crystal & symmetry & system & theory & remark & result \\
\hline
γ′-TaCo₃ & - & - & SCAN & - & DOS within ~0.4 eV of EF 0.745 states/eV per atom \\
MnAuZn6 & P4/mmm & Ag substituting for Zn (next to 4 Mn and 8 Zn), 4.17% Ag & PBEsol & - & DOS within ~0.4 eV of EF 0.345 states/eV per atom; spin polarization near the Fermi level -20.22 %; total magnetization of the cell 12.49 μ_B; largest local magnetic moment (spin contribution) 3.095 μ_B \\
Ta2N & P-31m & S substituting for N (site 2 of 2), 1 in 9 & optPBE-vdW & - & DOS within ~0.4 eV of EF 0.433 states/eV per atom \\
LuZn₁₂ & C2/m, #12 & Zn-site In (In_Zn) (10-fold site), 1 in every 24 substituted & HSE06 & - & DOS within ~0.4 eV of EF 0.189 states/eV per atom \\
SrPd₄Bi₂ & I4/mcm, #140 & neutral antisite Bi on the Pd sublattice (Bi_Pd), 28-atom supercell & r2SCAN & - & DOS within ~0.4 eV of EF 0.466 states/eV per atom \\
HfNiSi₂ & P4/nmm, #129 & Ni-site Pt (Pt_Ni), 1 in every 8 substituted & r2SCAN & - & DOS within ~0.4 eV of EF 0.560 states/eV per atom \\
TaWMo₄Al₂ & R3̄m, #166 & Ta-site Zr (Zr_Ta), 1 in every 4 substituted & HSE06 & - & DOS within ~0.4 eV of EF 0.779 states/eV per atom \\
Sc₁₀In₃Sb₃ & P6̄2m, #189 & Sc-site Mn (Mn_Sc) (next to 3 In, 3 Sb and 2 Sc), 1 in every 20 substituted & HSE06 & - & DOS within ~0.4 eV of EF 0.463 states/eV per atom; spin polarization near the Fermi level -4.24 %; total magnetization of the cell 1.589 μ_B; largest local magnetic moment (spin contribution) 4.454 μ_B \\
HfTiVSi₂Ge & Pmmn, #59 & - & PBEsol & - & DOS within ~0.4 eV of EF 0.697 states/eV per atom; frequency of the highest optical mode at Γ in the computed cell 383.8 cm-1 \\
Fe2CoSn3 & Cmmm & - & r2SCAN & - & DOS within ~0.4 eV of EF 0.623 states/eV per atom; spin polarization near the Fermi level -33.75 %; largest local magnetic moment (spin contribution) 2.688 μ_B \\
Nb₂O₂F₃ & C2/c, #15 & O-site Cl (Cl_O), 1 in every 8 substituted & PBEsol & - & DOS within ~0.4 eV of EF 0.356 states/eV per atom \\
Ta₂PdS₆ & C2/m, #12 & - & HSE06+D3(BJ) & doubtful: the average over energy may be far from the value at the Fermi level itself, and can even change the other way & DOS within ~0.4 eV of EF 0.052 states/eV per atom \\
IrGaAl₄ & Fddd, #70 & - & optB86b-vdW & - & DOS within ~0.4 eV of EF 0.319 states/eV per atom \\
Sr₃CaPd₄P₄ & Pmm2, #25 & - & WC & - & DOS within ~0.4 eV of EF 0.463 states/eV per atom \\
Zr₂PbC MAX phase & - & neutral Pb vacancy (V_Pb), 32-atom supercell & HSE06 & - & DOS within ~0.4 eV of EF 0.386 states/eV per atom \\
Pt₉InSn₂ & P4/mmm, #123 & neutral antisite Pt on the Sn sublattice (Pt_Sn), 24-atom supercell & SCAN+rVV10 & - & DOS within ~0.4 eV of EF 0.725 states/eV per atom \\